DFT results

a-InGaZnO4 obtained at a quenching rate of 3 K ps⁻¹, Ga atom (bonded to 5 O; 3.78 Å from the defect) at an O vacancy holding two H (charge +2; as one H on metal and a hydroxyl; the missing O was bonded to 1 In, 1 Ga and 2 Zn; nearest metals Ga at 1.9 Å, Zn at 2.1 Å, Zn at 2.5 Å, In at 2.6 Å and Ga at 3.5 Å) by r2SCAN meta-GGA (remark: not checked against measurements; a learned potential made the glass; includes a lasting rearrangement of the glass; without the cell's charged background, about 0.2 eV higher per unit of positive charge; with the core hole its sign may differ) -> initial-state Ga 1s binding-energy shift (relative to its element's mean in the defect-free film) -0.46 eV, initial-state Ga 1s binding-energy shift (relative to the same atom without the defect) -0.07 eV
Ga2O3 with an amorphous structure, Ga atom (bonded to 5 O; 3.71 Å from the defect) at interstitial H (charge -1; as H on metal; nearest metals Ga at 1.5 Å, Ga at 2.9 Å, Ga at 2.9 Å, Ga at 3.0 Å and Ga at 3.3 Å) by r2SCAN meta-GGA (remark: not checked against measurements; a learned potential made the glass; usually not the lowest form at this charge; without the cell's charged background, about 0.2 eV higher per unit of positive charge; with the core hole its sign may differ) -> initial-state Ga 1s binding-energy shift (relative to its element's mean in the defect-free film) 0.31 eV, initial-state Ga 1s binding-energy shift (relative to the same atom without the defect) -0.11 eV